Calculated properties

compound  space group  case  functional  remark  result
alpha-Al2O3  R-3c  interstitial W, charge +1, spin 1/2, about Ci symmetry, nucleus: Al with 6 O at 1.83 to 1.98 Å, 3.69 Å from the atom with the most spin, mean of 2 alike  DD-PBE0 on HSE06 geometries  the sign means little, as η is near 1  e²qQ/h of ²⁷Al 3.07 MHz
wurtzite AlN  P63mc  vacancy of N, charge -2, spin 1/2, about Cs symmetry, nucleus: Al with 4 N at 1.86 to 1.90 Å, 5.24 Å from the atom with the most spin, mean of 2 alike  HSE06  -  e²qQ/h of ²⁷Al -3.20 MHz; ηQ 0.58; spin-up minus spin-down electron count in the atom's Voronoi cell 0.010 electrons; s-orbital spin population in the atom's PAW sphere 0.003 electrons; PAW-sphere p spin population of the atom 0.004 electrons; d-orbital spin population in the atom's PAW sphere 0.001 electrons